Computed values

Al2O3 on arsenic-terminated (001) In0.5Ga0.5As, As atom (bonded to 1 As at 2.49 Å, 1 Ga at 2.53 Å and 2 In at 2.67 Å; 2.4 Å from the defect's centre; 6.9 Å into the In0.5Ga0.5As from the interface) at a Ga vacancy (charge +1; 8.4 Å into the In0.5Ga0.5As from the interface) in a stack
functional: PBEsol ΔSCF on HSE06 geometries
remark: atoms' shifts narrowly missed their lab check; one small model of the interface; the alloy is an ordered stand-in; atoms move off their sites
core-level As 3d binding-energy shift (relative to the same atom without the defect): 0.45 eV
initial-state part of the As 3d shift (relative to the same atom without the defect): 0.53 eV
final-state (screening) part of the As 3d shift (relative to the same atom without the defect): -0.08 eV

CuAu-I ordered GaInAs2, point defect Ta_Ga, In and Ga in alternate (001) planes (the real alloy is mostly random), charge +2, atom: As with 1 Ta at 2.47 Å, 1 Ga at 2.56 Å and 2 In at 2.70 Å, 2.5 Å from the defect
functional: r²SCAN ΔSCF
remark: such values missed their lab check; one k-point can split like atoms by about 0.3 eV
core-level As 3d binding-energy shift (relative to the perfect crystal): 0.49 eV
initial-state part of the As 3d shift (relative to the perfect crystal): 0.49 eV
final-state (screening) part of the As 3d shift (relative to the perfect crystal): 0.00 eV